{"formula": "tetragonal Pd4Ni", "sg": "I4/mmm", "case": "uniaxially strained by +2% along [110], zero transverse strain", "xc": "DFT-PBEsol", "density of states within about 0.2 eV of the Fermi level [states/eV per atom]": 1.652, "spin polarisation near the Fermi level [%]": -42.40, "largest spin moment on one atom [μB]": 0.929, "energy relative to the unstrained cell [meV/atom]": 4.519, "uniaxial stress, positive in tension [GPa]": 5.032}
{"formula": "Ti3HfCN3", "sg": "P4/mmm", "xc": "DFT (r2SCAN)", "density of states within about 0.2 eV of the Fermi level [states/eV per atom]": 0.378}
{"formula": "hexagonal Cr2AlB", "sg": "P63/mmc", "xc": "hybrid DFT (HSE06)", "density of states within about 0.2 eV of the Fermi level [states/eV per atom]": 0.185}
{"formula": "trigonal CuAl5", "sg": "P-3m1", "case": "cell parameters taken from AgAl5", "xc": "hybrid DFT (HSE06)", "density of states within about 0.2 eV of the Fermi level [states/eV per atom]": 0.363}
{"formula": "TiAu2", "sg": "I4/mmm", "xc": "DFT (LDA)", "density of states within about 0.2 eV of the Fermi level [states/eV per atom]": 0.703, "mean Fermi velocity [10⁵ m/s]": 1.617, "largest spin moment on one atom [μB]": 0.000}
{"formula": "cubic NbCo2Cu", "sg": "Fm-3m", "case": "(001) plane strained biaxially by -1.5%", "xc": "DFT (r2SCAN)", "density of states within about 0.2 eV of the Fermi level [states/eV per atom]": 0.329, "mean Fermi velocity [10⁵ m/s]": 3.579, "energy relative to the unstrained cell [meV/atom]": 1.554, "mean in-plane stress, positive in tension [GPa]": -1.092}
{"formula": "trigonal Ga2NAs", "sg": "P3m1", "case": "(0001) in-plane biaxial strain of +1%, no out-of-plane cell relaxation", "xc": "DFT (r2SCAN)", "density of states within about 0.2 eV of the Fermi level [states/eV per atom]": 0.110, "Drude plasma energy (mean over directions) [eV]": 2.264, "Drude plasma energy (in the basal plane) [eV]": 2.497, "Drude plasma energy (along c) [eV]": 1.706, "resistivity times mean free path, ρλ (mean over directions) [10⁻¹⁶ Ω m²]": 53.73, "resistivity times mean free path, ρλ (in the basal plane) [10⁻¹⁶ Ω m²]": 42.75}
{"formula": "Zr2CuAl2", "sg": "P4/mbm", "xc": "DFT (r2SCAN)", "density of states within about 0.2 eV of the Fermi level [states/eV per atom]": 0.438}
{"formula": "cubic MgTiRuIr", "sg": "F-43m", "case": "(111) plane strained biaxially by -1%", "xc": "OFR2", "density of states within about 0.2 eV of the Fermi level [states/eV per atom]": 0.679, "mean Fermi velocity [10⁵ m/s]": 4.519, "energy relative to the unstrained cell [meV/atom]": 3.355, "mean in-plane stress, positive in tension [GPa]": -3.502}
{"formula": "hexagonal CaCuGe", "sg": "P-6m2", "case": "cell parameters taken from SrCuGe", "xc": "mBEEF", "density of states within about 0.2 eV of the Fermi level [states/eV per atom]": 0.484, "mean Fermi velocity [10⁵ m/s]": 6.188}
{"formula": "cubic Cd3Sn", "sg": "Pm-3m", "xc": "DFT (r2SCAN)", "remark": "doubtful", "density of states within about 0.2 eV of the Fermi level [states/eV per atom]": 0.435, "mean Fermi velocity [10⁵ m/s]": 12.13}
{"formula": "cubic Mn2CoSi", "sg": "F-43m", "case": "cell parameters taken from Mn2RuSi", "xc": "HISS", "density of states within about 0.2 eV of the Fermi level [states/eV per atom]": 0.497, "spin polarisation near the Fermi level [%]": -52.94, "largest spin moment on one atom [μB]": 4.093}
{"formula": "orthorhombic Hf2AlSi2", "sg": "Immm", "xc": "hybrid DFT (HSE06)", "density of states within about 0.2 eV of the Fermi level [states/eV per atom]": 0.328, "shear modulus (Hill average) [GPa]": 88.97, "Young's modulus (Hill average) [GPa]": 222.0, "Poisson's ratio (Hill average)": 0.248, "longitudinal speed of sound in a polycrystal [km/s]": 5.501, "transverse speed of sound in a polycrystal [km/s]": 3.186}
{"formula": "TaMoAs2", "sg": "Imm2", "case": "+2% biaxial strain in the (100) plane", "xc": "DFT (LDA)", "density of states within about 0.2 eV of the Fermi level [states/eV per atom]": 0.384, "mean Fermi velocity [10⁵ m/s]": 4.493, "energy relative to the unstrained cell [meV/atom]": 12.32, "mean in-plane stress, positive in tension [GPa]": 6.033}
{"formula": "tetragonal TaW5Nb2", "sg": "I4/mmm", "case": "cell parameters taken from TaW5Mo2", "xc": "DFT (LDA)", "density of states within about 0.2 eV of the Fermi level [states/eV per atom]": 0.436}
{"formula": "tetragonal SrAu2Sn2", "sg": "I4/mmm", "case": "cell parameters taken from SrAu2Al2", "xc": "optPBE-vdW", "density of states within about 0.2 eV of the Fermi level [states/eV per atom]": 0.385}
{"formula": "tetragonal ZrGaAl2", "sg": "I4/mmm", "xc": "DFT (LDA)", "density of states within about 0.2 eV of the Fermi level [states/eV per atom]": 0.301, "mean Fermi velocity [10⁵ m/s]": 6.812, "shear modulus (Hill average) [GPa]": 87.32, "Young's modulus (Hill average) [GPa]": 208.8, "elastic constant C11 [GPa]": 204.0, "elastic constant C12 [GPa]": 111.1}
{"formula": "trigonal CaLaAuCu", "sg": "P3m1", "case": "cell parameters taken from CaLaIrCu", "xc": "optPBE-vdW", "density of states within about 0.2 eV of the Fermi level [states/eV per atom]": 0.944, "mean Fermi velocity [10⁵ m/s]": 2.503}
{"formula": "tetragonal SrRuSi3", "sg": "I4mm", "case": "cell parameters taken from SrRuGe3", "xc": "DFT-PBEsol", "density of states within about 0.2 eV of the Fermi level [states/eV per atom]": 0.568, "Drude plasma energy (mean over directions) [eV]": 3.968, "Drude plasma energy (in the basal plane) [eV]": 4.126, "Drude plasma energy (along c) [eV]": 3.631, "resistivity times mean free path, ρλ (mean over directions) [10⁻¹⁶ Ω m²]": 15.72, "resistivity times mean free path, ρλ (in the basal plane) [10⁻¹⁶ Ω m²]": 14.61}
{"formula": "trigonal HfTi2S4Se2", "sg": "P-3m1", "xc": "DFT (LDA)", "density of states within about 0.2 eV of the Fermi level [states/eV per atom]": 0.235}
{"formula": "tetragonal Zr6WPt", "sg": "I4/mmm", "case": "-0.8% axial strain in the [110] direction", "xc": "r²SCAN+SOC", "density of states within about 0.2 eV of the Fermi level [states/eV per atom]": 1.031, "energy relative to the unstrained cell [meV/atom]": 0.603, "uniaxial stress, positive in tension [GPa]": -1.131}
{"formula": "tetragonal Hf2RhPt3", "sg": "P4mm", "xc": "r²SCAN-L", "density of states within about 0.2 eV of the Fermi level [states/eV per atom]": 0.741}
{"formula": "tetragonal KRh2P2", "sg": "I4/mmm", "xc": "WC", "density of states within about 0.2 eV of the Fermi level [states/eV per atom]": 0.314}
{"formula": "monoclinic Sr2MgAlIn2", "sg": "Cm", "case": "uniaxially strained by +2.25% along [010], zero transverse strain", "xc": "MS-PBEl", "density of states within about 0.2 eV of the Fermi level [states/eV per atom]": 0.414, "energy relative to the unstrained cell [meV/atom]": 2.984, "uniaxial stress, positive in tension [GPa]": 1.502}